optB86b-vdW gives Cs2Li4O3 (space group I4/mmm) an enthalpy of formation of -1.7 eV/atom.

r2SCAN+rVV10 predicts that In2GeTe (space group P-4m2) has a bulk elastic modulus of 46 GPa.

LDA against the same mixture relaxed again gives FeSi-type CoSi (compare: mixture) a ΔE_LDA vs. competing-phase mixture of -148 meV per atom.

r2SCAN+rVV10 gives the (100) surface of Ba2CaB2N4 (space group C2/m) a surface energy σ of 1.2 J m⁻².